Computed values

formula & space group & system & functional & longest Cs bond length in the first coordination shell [angstrom] \\
\hline
cesium rhodium nickel sulfide (Cs2Rh2NiS4) & Cmme & biaxial ε∥ = -2.4%, (001) plane & HSE06 hybrid DFT & 4.153 \\